When nickel(II) perchlorate in R-3 is calculated with r²SCAN+U+rVV10, the interlayer sliding barrier is 5.98 meV/Å^2 and the interlayer slip barrier (harder-to-shear interface if there are two) is 5.98 meV/Å^2.
We ran r2SCAN on AlHg₂CuSe₄ in I-4 and found that its ε_∞ (r2SCAN) is 11.41.
When Y5Tl3 in P63/mcm is calculated with r²SCAN+rVV10, the elongation of the equilibrium crystal habit is 1, the flatness of the equilibrium crystal shape is 1.17, the relative area of the most exposed facet family in the Wulff construction is 22 %, the area-averaged γ of the equilibrium crystal shape (ECS) is 1.219 J/m^2, the formation energy of a 5-nanometer particle is -0.213 eV atom⁻¹ and the Wulff crystal sphericity is 0.98.
We ran r2SCAN on YZrGa3 in Cmcm and found that its bulk modulus B_0 is 96 GPa.